First-principles data

HSE predicts that nitrogen incorporated on the oxygen sublattice (3-fold site) in beta-CoSO₄ (1/32 substitution) (remark: not the ground state; doubtful) has a theoretical largest gap near EF of 2.102 eV. HSE gives a sheet of NbW₂S₃Te₃ (space group Cm) (1-layer) (remark: doubtful: it includes the strain energy of another functional's geometry) a formation energy per atom of -0.60 eV atom⁻¹. DD-RSH-CAM predicts that Ag₂ZnSiO₄ (space group Pc) has a theoretical largest gap near EF of 3.765 eV and a theoretical E_LUMO − E_HOMO of 3.765 eV. r²SCAN predicts that the (11-20) surface of Zr4InSiC2 (space group P-6m2) (6.6 Å film) has an average nearest-neighbor distance ⟨dNN⟩ of 2.296 Å, a slab thickness d between the centres of the outermost atoms of 4.971 Å and a minimum atomic pair distance r_min of 2.138 Å. GGA-PBEsol predicts that a NiSn₃(0001) slab (space group P6₃/m) (7.9 Å thin film) has a work function φ of 4.14 eV. rev-vdW-DF2 gives a HfZr₄N(110) slab (space group P-1) (11.1 Å thin film) a work function φ of 3.68 eV. r²SCAN predicts that a BaCuSb(11-20) slab (space group P6₃/mmc) (4.5 Å thin film) has a γ_surf of 0.64 J/m2. HSE06+D3(BJ) gives HfSnS2Te2 (space group P2/m) a theoretical bandgap energy of 0.00 eV. r²SCAN+rVV10 predicts that Mg3CdZn2O6 (space group P-4m2) has a theoretical largest gap near EF of 1.403 eV and a theoretical E_LUMO − E_HOMO of 1.403 eV. r²SCAN predicts that an Ag₄Zn₃(100) slab (space group I4/mmm) (7.6 Å thin film) has a work function φ of 4.06 eV. r²SCAN+SOC predicts that a La₆In₂Al(10-10) slab (space group P-62m) (7.3 Å thin film) has a work function φ of 2.98 eV. r²SCAN gives bismuth incorporated on the tellurium sublattice in Cu₂ZrSSeTe (space group P-1) (1/4 substitution) a theoretical E_LUMO − E_HOMO of 0.000 eV. rVV10 gives a sheet of AsSeCl (space group P63mc) (1 layer) a formation energy per atom of -0.38 eV atom⁻¹. DFT-LDA predicts that a neutral Zr-on-Hf antisite (site 3 of 4) in Hf4ZrSSe9 (space group P3m1) (45-atom cell, from the pure elements) (remark: doubtful: it includes the strain energy of another functional's geometry) has a ΔEf of -0.14 eV. HLE17 predicts that a Ba₂SrS₃(10-10) slab (space group P-3m1) (3.8 Å thin film) has an EA of 2.20 eV. GGA-PBEsol gives a CoPt₂Pd(110) slab (space group P4/mmm) (3.8 Å thin film) an electronic density of states near the Fermi level (within about 0.2 eV) of 1.502 states/eV per atom and a largest atomic spin magnetic moment of 2.127 Bohr magnetons. r²SCAN gives Hg8S6TeSe (space group Cm) a volume of 27.5 Å³ per atom. HSE gives Cu₂In₂SiGeSe₈ (space group C2) a density of 5.002 g/cm^3, an average nearest-neighbor distance ⟨dNN⟩ of 2.381 Å, a cell length a of 8.302 Å, a unit-cell edge length b of 10.48 Å, a c-axis length of 8.312 Å and a β angle of the conventional unit cell of 90.00 degrees. PET-OMat-S (machine-learned potential) gives Nb₃WMo₄ (space group P4/mmm) a formation energy per atom of -0.09 eV atom⁻¹. GGA-PBEsol gives a MnAu₂Sn₆(001) slab (space group Immm) (21.4 Å thin film) a γ_surf of 0.53 J/m2. r²SCAN+D3(BJ) predicts that a neutral Pd-on-Br antisite in Rb2PdBr4Cl2 (space group I4/mmm) (36-atom cell, from the pure elements) (remark: doubtful) has a ΔEf of 0.75 eV. vdW-DF gives arsenic incorporated on the oxygen sublattice in pyrite-type IrO₂ (1/16 substitution) (remark: doubtful: it includes the strain energy of another functional's geometry) an energy of substitution of 3.81 eV. optB88-vdW gives a Ni₂CuAl(100) slab (space group I-4m2) (7.1 Å thin film) (remark: doubtful: it includes the strain energy of another functional's geometry) a γ_surf of 2.23 J/m2. HISS gives a sheet of PbMnBr₄ (space group P2/m) (3-layer slab) a theoretical bandgap energy of 4.09 eV. GGA-PBEsol predicts that ordered Ta₀.₅Nb₀.₅C (space group R3m) has a formation energy per atom of -0.66 eV atom⁻¹. HISS predicts that a CsGdTe₄(100) slab (space group P4/nbm) (6.8 Å thin film) has a largest atomic spin magnetic moment of 7.088 Bohr magnetons. HISS predicts that a Ti₃GaC(100) slab (space group P4/mbm) (11.6 Å thin film) has a theoretical bandgap energy of 0.00 eV. r²SCAN+D3(BJ)-ATM predicts that scandium incorporated on the lutetium sublattice (site 2 of 3) in Lu₂Te₃ (space group R-3) (1/12 substitution) has an energy of substitution of 0.29 eV. WC gives TiW5Al2 (space group P-4m2) an electronic density of states near the Fermi level (within about 0.4 eV) of 0.562 states/eV per atom. GGA-PBEsol predicts that Sb substituting for Ni in Ni2In3 (space group P-3m1) (1 in 12) has an electronic density of states near the Fermi level (within about 0.4 eV) of 0.312 states/eV per atom. WC gives a BaVAsO₆(11-20) slab (space group P312) (10.0 Å thin film) a theoretical direct gap Eg,dir of 2.307 eV. r²SCAN gives silver incorporated on the palladium sublattice in MnFe₅PtPd (space group Amm2) (1/4 substitution) an electronic density of states near the Fermi level (within about 0.4 eV) of 0.631 states/eV per atom, a near-EF spin polarization of -54.84 %, a cell spin magnetic moment of 76.41 Bohr magnetons and a largest atomic spin magnetic moment of 3.826 Bohr magnetons.